Simulation summary

DFT-r2SCAN gives V_O with 2 added H near the a-HfO₂/a-SiO₂ interface (d_int = 5.5 Å (in a-SiO₂, from interface #1)) (remark: one site in one model; not checked against measurements) a passivation reaction energy (negative if exothermic) exchanging atoms with H2 molecules (Fermi level at mid-gap of amorphous HfO2) of 0.20 eV.
HISS predicts that an O vacancy with added H near the interface of amorphous Al2O3 on ZnO(11-20) (0.5 Å into the ZnO from interface 1) (remark: one site in one model; the passivant doesn't stay bonded at the defect; its depth differs with its charge; not checked against measurements) has a passivation reaction energy (negative if exothermic) exchanging atoms with H2 molecules (Fermi level at mid-gap of ZnO) of -1.58 eV.
HSE06+D3(BJ) predicts that a near-interface O dangling-bond defect (O bonded to two Hf) with additional H in a-HfO₂/monolayer MoS₂ (d_int = 1.4 Å (in a-HfO₂, from interface #2)) (remark: one site in one model; a lower structure may be missing; not checked against measurements) has a passivation reaction energy (negative if exothermic) exchanging atoms with H2 molecules (Fermi level at mid-gap of monolayer MoS2) of -2.42 eV.
HISS gives an O vacancy with added 2 H near the interface of SiO2 on Si(001) (model 2) (d_int = 1.4 Å (in a-SiO₂, from interface #1)) (remark: one site in one model; not checked against measurements) a passivation reaction energy (negative if exothermic) exchanging atoms with H2 molecules (Fermi level at mid-gap of Si) of -0.68 eV.